Hg2ZnTe3 (space group C2, #5), neutral mercury vacancy, 24-atom supercell, -2% in-plane biaxial strain, (100)-oriented in the ordered crystal's frame, pure-element reservoirs by PBE (remark: doubtful: it includes the strain energy of another functional's geometry) => formation energy 0.79 eV
MgYAg (space group P31m, #157), neutral silver on the yttrium site, 27-atom host supercell by LDA => density of states within about 0.4 eV of the Fermi level 0.806 states/eV per atom
ScCu3(100) slab (space group I4/mmm, #139), 5.9 Å thick film by PBE => mean distance to the nearest neighbour 2.644 Å, distance between the film's outermost nuclei 4.177 Å, shortest distance between two atoms 2.595 Å
Ti3ZrO8 (space group Pmm2, #25) by PBEsol0 => computed widest gap near the Fermi level 5.080 eV, computed gap between filled and empty levels 5.080 eV
hcp Al (space group P63/mmc), (0001) surface, 11.7 Å film by PBE => surface energy 0.77 J/m2; vs measured: Al (Fm-3m): mean surface energy = 0.98 J/m² (crystal-vapor)
1T-CrTe2 (space group P-3m1, #164), free-standing 2D crystal, layer count 3 by vdW-DF-C09 => net magnetic moment 0.81 μB/atom
beta-Sn(100) slab, 11.6 Å thick film by WC (remark: doubtful: it includes the strain energy of another functional's geometry) => surface energy 0.50 J/m2; vs measured: Sn (I41/amd): mean surface energy = 0.685 J/m² (solid-vapour, at the melting point)
Ti2Nb2Co3Ru (space group Fmmm) by MACE-MPA-0 (machine-learned potential) (remark: doubtful: it relaxed to a cell whose proportions differ from the given one's by over 8%) => formation energy -0.25 eV/atom